Simulation summary

formula	space group	case	functional	remark	result
vanadium aluminium carbide	P6₃/mmc, no. 194	rhodium dopant on an aluminum site (Rh_{Al})	optB86b-vdW on r²SCAN geometries	not checked against measurements	Rh impurity formation energy, referenced to bulk Rh and bulk Al 0.16 eV
trimolybdenum silicide	Pm-3n, no. 223	hafnium dopant on a molybdenum site (Hf_{Mo}), chemical-potential range limited by precipitation of the pure elements or by vacancies forming spontaneously, without other compounds as competing phases	PBEsol on r²SCAN geometries	not checked against measurements	defect formation energy of dissolved Hf, Mo-rich chemical potentials, bulk Hf reference -0.10 eV; defect formation energy of dissolved Hf, Si-rich chemical potentials, bulk Hf reference -0.60 eV
titanium monosilicide	Pnma, no. 62	scandium dopant on a silicon site (Sc_{Si}), chemical-potential range limited by precipitation of the pure elements or by vacancies forming spontaneously, without other compounds as competing phases	PBEsol on r²SCAN geometries	not checked against measurements	defect formation energy of dissolved Sc, Ti-rich chemical potentials, bulk Sc reference 1.81 eV; defect formation energy of dissolved Sc, Si-rich chemical potentials, bulk Sc reference 3.52 eV
titanium disilicide	Fddd, no. 70	vanadium dopant on a silicon site	DFT (r2SCAN)	not checked against measurements	V impurity formation energy, referenced to bulk V and bulk Si 1.16 eV
vanadium(III) nitride	P-6m2, no. 187	rhodium dopant on a vanadium site (Rh_{V})	optB86b-vdW on r²SCAN geometries	not checked against measurements	Rh impurity formation energy, referenced to bulk Rh and bulk V 4.52 eV
extra Rh atom in amorphous SiOₓ with x = 1.5	-	defect charge +3, EF at mid-gap, mean over cells (lowest-energy site in each)	DFT (r2SCAN)	not checked against measurements; the glass is a bond-switching model; the glass settled further in some cells	formation energy in the Rh-rich limit (bulk Rh reference) 7.00 eV; E_sol (ref. free Rh atom) 1.60 eV
NbAl3	I4/mmm	Rh on Al's site, the lowest of the inequivalent sites, rich limits set by the pure elements or spontaneous vacancies, ignoring other compounds	RPBE on r²SCAN geometries	not checked against measurements	defect formation energy of dissolved Rh, Nb-rich chemical potentials, bulk Rh reference -0.62 eV; defect formation energy of dissolved Rh, Al-rich chemical potentials, bulk Rh reference -0.06 eV
zirconium disilicide	Cmcm, no. 63	O at a vacancy trap on the Zr sublattice, O adjacent to 2 Si, relative to the defect-free crystal and gas-phase O₂, pure Zr as reservoir for the removed Zr	r²SCAN+rVV10 on rescaled r²SCAN geometries	not checked against measurements	solution energy E_sol excluding zero-point energy 1.52 eV; zero-point-corrected dissolution energy (zero-point term from r²SCAN) 1.55 eV
rhodium aluminide	Pm-3m, no. 221	germanium dopant on an aluminum site (Ge_{Al})	optB86b-vdW on r²SCAN geometries	not checked against measurements	Ge impurity formation energy, referenced to bulk Ge and bulk Al 1.79 eV
interstitial Ge in amorphous SiBCN containing 8% H	-	in the 0 charge state, mean over the most stable site of each cell	DD-PBE0 on r²SCAN geometries	not checked against measurements; the glass is a bond-switching model; the guest binds to a flaw of the glass in some cells; the glass settled further in some cells	E_sol (ref. free Ge atom) -3.97 eV
amorphous phase of HfAl₂O₅	-	one N2 molecule, most stable site in a single supercell, center 2.12 Å from the nearest unperturbed host atom, shortest guest–host distance d(N–O) = 2.40 Å	r²SCAN+rVV10	not checked against measurements; a learned potential made the glass; for the intact gas, which may also react with the glass	binding energy of the dissolved species in the host (free gas as zero, negative if bound) 0.74 eV; zero-point energy correction to the solution energy 0.07 eV
Al₃Ni₂	P-3m1, no. 164	tin dopant on a nickel site (Sn_{Ni}), chemical-potential range limited by precipitation of the pure elements or by vacancies forming spontaneously, without other compounds as competing phases	DFT (r2SCAN)	not checked against measurements	defect formation energy of dissolved Sn, Ni-rich chemical potentials, bulk Sn reference 3.05 eV; defect formation energy of dissolved Sn, Al-rich chemical potentials, bulk Sn reference 1.45 eV